Simulation summary

At the PET-OMAD-S (machine-learned potential) level, the (10-11) facet of CdMg3 (P63/mmc) (14.9 Å thick film) shows a surface energy of 0.79 J m⁻².
According to GGA-PBEsol, the (11-20) surface of ScZnAlO4 (R3m) (4.9 Å film) has a surface energy of 0.79 J m⁻².
At the GGA-PBEsol level, the (010) facet of alpha-HGaO2 (Pnma) (7.4 Å thick film) shows a surface energy of 1.37 J m⁻².
At the LDA level, the (100) facet of PtIrGe2 (Pmn21) (3.7 Å thick film) shows a surface energy of 1.35 J m⁻².
At the EAM (force field) level, the (010) facet of CoFe2 (Fmmm) (4.0 Å thick film) shows a surface energy of 1.68 J m⁻².
According to GGA-PBEsol, the (110) facet of Hf2CN (P4/mmm) (6.8 Å thick film) has a surface energy of 1.83 J m⁻².
At the SevenNet-0 (machine-learned potential) level, the (100) facet of CoRh (Pmmn) (5.2 Å thick film) shows a surface energy of 2.05 J m⁻².
At the vdW-DF-C09 level, the (110) facet of MgAgAs-type SnAuSc (9.1 Å thick film) (remark: doubtful: it includes the strain energy of another functional's geometry) shows a surface energy of 1.65 J m⁻².
At the r²SCAN level, the (111) facet of Nb (niobium metal) (Im-3m) (3.8 Å thick film) (remark: doubtful: it includes the strain energy of another functional's geometry) shows a surface energy of 2.54 J m⁻². Experimentally, Nb (Im-3m) has a mean surface energy of 2.1 J/m² (high temperature, near melting point).
According to r2SCAN+rVV10, the (001) facet of rock-salt zirconium mononitride (Fm-3m) (11.4 Å thick film) (remark: doubtful: it includes the strain energy of another functional's geometry) has a surface energy of 1.84 J m⁻².
At the GGA-PBEsol level, the (001) facet of LiRbF2 (C2/c) (7.7 Å thick film) shows a surface energy of 0.40 J m⁻².
According to r²SCAN, the (100) facet of costibite cobalt antimony sulfide (9.0 Å thick film) (remark: doubtful: it includes the strain energy of another functional's geometry) has a surface energy of 1.26 J m⁻².
According to GGA-PBE, the (010) surface of Al4P2AsSb (Cm) (6.1 Å film) has a surface energy of 0.72 J m⁻².
According to r²SCAN, the (101) facet of Bi2O2Se (bismuth oxyselenide) (I4/mmm) (7.5 Å thick film) (remark: doubtful: it includes the strain energy of another functional's geometry) has a surface energy of 0.45 J m⁻².
At the GGA-PBE level, the (11-20) facet of wurtzite cadmium sulphide (P63mc) (4.2 Å thick film) shows a surface energy of 0.27 J m⁻².
At the AM05 level, the (11-20) facet of Cd5S4Se (R3m) (8.3 Å thick film) (remark: doubtful: it includes the strain energy of another functional's geometry) shows a surface energy of 0.38 J m⁻².
According to PET-MAD-S 1.6+D3(BJ) (machine-learned potential), the (110) facet of half-Heusler PtTiGe (F-43m) (6.3 Å thick film) has a surface energy of 2.34 J m⁻².
According to r²SCAN, the (001) facet of pseudobrookite-type trititanium pentoxide (9.7 Å thick film) (remark: doubtful: it includes the strain energy of another functional's geometry) has a surface energy of 1.19 J m⁻².
At the GGA-PBE level, the (010) facet of Nb2O5 (niobium(V) oxide) (Pmmn) (12.9 Å thick film) (remark: doubtful: it includes the strain energy of another functional's geometry) shows a surface energy of 0.50 J m⁻².
At the GGA-PBE level, the (101) facet of tetragonal copper mercury iodide (16.7 Å thick film) shows a surface energy of 0.06 J m⁻².
According to WC, the (111) facet of fluorite-type Sn2Pt (11.2 Å thick film) has a surface energy of 0.72 J m⁻².
According to MEAM (force field), the (110) facet of CuNi (Pm-3m) (10.0 Å thick film) has a surface energy of 1.23 J m⁻².
At the GGA-PBEsol level, the (010) facet of NbTiZr2N4 (C2/m) (6.3 Å thick film) (remark: doubtful: it includes the strain energy of another functional's geometry) shows a surface energy of 2.91 J m⁻².
At the PBE+U level, the (10-10) facet of CoF3 (cobalt(III) fluoride) (R-3c) (7.4 Å thick film) (remark: not the ground state; doubtful: it includes the strain energy of another functional's geometry) shows a surface energy of 0.07 J m⁻².